tetragonal O4 Si1 W1 [I$\bar{4}$m2, no. 119] was studied in GGA-PBEsol, where its near-Fermi-level density of states (DOS, window half-width ≈ 0.2 eV) equals 0.475 states/eV per atom, its G$_H$ equals 83.41 GPa, its Young's modulus (Voigt–Reuss–Hill average) equals 222.8 GPa, its elastic constant C$_{11}$ equals 364.2 GPa, its elastic constant C$_{12}$ equals 145.9 GPa and its elastic constant C$_{13}$ equals 161.3 GPa.
Within GGA-PBEsol, orthorhombic Ge1 Pt3 Si1 [Cmcm, no. 63] ((001) biaxial strain, ε = -3%) (remark: doubtful) is found to have a near-Fermi-level density of states (DOS, window half-width ≈ 0.2 eV) of 0.313 states/eV per atom.
Within optB88-vdW, MoPBr [P-6m2] (at 1.5 GPa) is found to have a near-Fermi-level density of states (DOS, window half-width ≈ 0.2 eV) of 1.004 states/eV per atom.
Within GGA-PBE, rocksalt lanthanum arsenide [Fm$\bar{3}$m, no. 225] (at a pressure of 4 GPa) (remark: doubtful) is found to have a near-Fermi-level density of states (DOS, window half-width ≈ 0.2 eV) of 0.111 states/eV per atom.
Within GGA-PBEsol, hexagonal Au3 Cu3 Sn2 [P$\bar{6}$m2, no. 187] is found to have a near-Fermi-level density of states (DOS, window half-width ≈ 0.2 eV) of 0.268 states/eV per atom.
Within GGA-PBE, orthorhombic Nb1 Ti5 [Pmm2, no. 25] ((001) biaxial strain, ε = -3%) is found to have a near-Fermi-level density of states (DOS, window half-width ≈ 0.2 eV) of 1.159 states/eV per atom, a strain energy E$_s$ of 22.45 meV per atom and a mean in-plane stress (negative in compression) of -7.175 GPa.
Within GGA-PBE, hexagonal beryllium (Be) [P6$_3$/mmc, no. 194] ((0001) biaxial strain, ε = +0.8%) is found to have a near-Fermi-level density of states (DOS, window half-width ≈ 0.2 eV) of 0.058 states/eV per atom, a strain energy E$_s$ of 1.212 meV per atom and a mean in-plane stress (negative in compression) of 3.008 GPa.
monoclinic ordered Si$_{0.5}$Ge$_{0.125}$Sn$_{0.375}$ [P2, no. 3] (+3% strain applied along the [010] axis) was studied in TPSS, where its near-Fermi-level density of states (DOS, window half-width ≈ 0.2 eV) equals 0.038 states/eV per atom.
Within GGA-PBEsol, cubic ordered Sn$_{0.5}$Si$_{0.5}$S$_2$ [F$\bar{4}$3m, no. 216] is found to have a near-Fermi-level density of states (DOS, window half-width ≈ 0.2 eV) of 1.097 states/eV per atom.
Within GGA-PBEsol, tetragonal Nb1 O6 Sr2 Zr1 [P4/mmm, no. 123] is found to have a near-Fermi-level density of states (DOS, window half-width ≈ 0.2 eV) of 0.211 states/eV per atom.
tetragonal ordered NaAlSi$_{0.5}$Sn$_{0.5}$ [P4mm, no. 99] was studied in LDA (remark: doubtful), where its near-Fermi-level density of states (DOS, window half-width ≈ 0.2 eV) equals 0.183 states/eV per atom.
CuBePI [Pmm2] (at 1 GPa) was studied in GGA-PBEsol, where its near-Fermi-level density of states (DOS, window half-width ≈ 0.2 eV) equals 0.290 states/eV per atom and its mean Fermi velocity ⟨v$_F$⟩ equals 4.697 10⁵ m/s.
orthorhombic C1 Hf1 N2 Zr2 [Imm2, no. 44] (+5.4% [001]/[100] shear strain) was studied in GGA-PBE, where its near-Fermi-level density of states (DOS, window half-width ≈ 0.2 eV) equals 0.277 states/eV per atom, its strain energy E$_s$ equals 22.70 meV per atom and its shearing stress equals 11.00 GPa.
Within GGA-PBEsol, orthorhombic molybdenum diphosphide (MoP$_2$) [Cmc2$_1$, no. 36] is found to have a near-Fermi-level density of states (DOS, window half-width ≈ 0.2 eV) of 0.166 states/eV per atom.
Within GGA-PBE, C15 TaV2 [Fd-3m] (+1.2% biaxial strain in the (001) plane) is found to have a near-Fermi-level density of states (DOS, window half-width ≈ 0.2 eV) of 1.331 states/eV per atom, a strain energy E$_s$ of 2.428 meV per atom and a mean in-plane stress (negative in compression) of 2.313 GPa.
orthorhombic Ca1 Cu1 Mg1 O3 [Imm2, no. 44] was studied in rSCAN, where its near-Fermi-level density of states (DOS, window half-width ≈ 0.2 eV) equals 0.115 states/eV per atom.